With HSE06+D3, we obtain for Kr in Fm-3m (remark: doubtful) a harmonic mean of the directional hole effective masses of 2.830 mₑ.
With DFT (r2SCAN), we obtain for CuAlS2 in P42/m a harmonic mean of the directional hole effective masses of 1.154 mₑ, a VRH shear modulus G of 8.06 GPa, a Hill-averaged Young's modulus of 20.24 GPa, a C11 of 21.29 GPa and a C12 of 4.45 GPa. When CuAlS2 (I-42d) is measured, the hole mass is 1.1 m_e (single crystal, heavy holes, topmost valence band V1, from exciton translation mass 1.0-1.3, exciton reflectivity analysis).
Calculations on C6H7N3O3 in P21/c (under biaxial strain of -0.8% in the (001) plane) with rVV10 (remark: doubtful) yield a harmonic mean of the directional hole effective masses of 5.401 mₑ.
Calculations on ordered Mo0.5W0.5S1.75Te0.25 in P3m1 with r2SCAN+D3(BJ) yield a harmonic mean of the directional hole effective masses of 1.152 mₑ.
With PBEsol+D3(BJ), we obtain for C4H8N2O2Se in P-1 (remark: doubtful: the cell may not be fully relaxed) a harmonic mean of the directional hole effective masses of 4.059 mₑ.
Calculations on ordered PbS0.4Se0.4Te0.2 in C2/m with DFT (r2SCAN) (remark: doubtful) yield a harmonic mean of the directional hole effective masses of 0.149 mₑ.
With DFT (PBEsol), we obtain for rhombohedral Al4C3 (shear strain of +2.4% between the [1-100] and [11-20] directions) a harmonic mean of the directional hole effective masses of 0.710 mₑ, a total energy per atom referenced to zero strain of 2.166 meV/atom and a shearing stress of 2.520 GPa.
With PBEsol+D4, we obtain for ordered Mg0.8Zn0.2Se0.2Te0.8 in Cm (under biaxial strain of +1.5% in the (001) plane) a harmonic mean of the directional hole effective masses of 0.378 mₑ.
Calculations on Pb2SnTi3O9 in P4/mmm (P = 6 GPa) with DFT (r2SCAN) yield a harmonic mean of the directional hole effective masses of 0.460 mₑ.
With PBEsol+D3(BJ), we obtain for CdSr2O3 in C2/c (remark: doubtful) a harmonic mean of the directional hole effective masses of 1.551 mₑ.
Calculations on TaIrCuIn in F-43m with WC (remark: doubtful: the gap is so narrow that the bands may be inverted) yield a harmonic mean of the directional hole effective masses of 0.775 mₑ.
With DFT (PBEsol), we obtain for ordered Sc0.5Ga0.5N in Cm a harmonic mean of the directional hole effective masses of 0.337 mₑ.
With DFT (PBEsol), we obtain for CsClF6 in R-3m (remark: doubtful) a harmonic mean of the directional hole effective masses of 6.668 mₑ.
With MGGAC, we obtain for BaAgPTe4 in I-4 a harmonic mean of the directional hole effective masses of 0.609 mₑ and a median optical transition energy E_med of 4.657 eV.
Calculations on C2H3N in P21/c with DFT-LDA (remark: doubtful) yield a harmonic mean of the directional hole effective masses of 2.461 mₑ.
With AK13, we obtain for ordered Cd0.75Mg0.125Zn0.125S0.75Se0.25 in Fmm2 ((010) biaxial strain, ε∥ = +3.6%, ε⊥ = 0) a harmonic mean of the directional hole effective masses of 0.709 mₑ.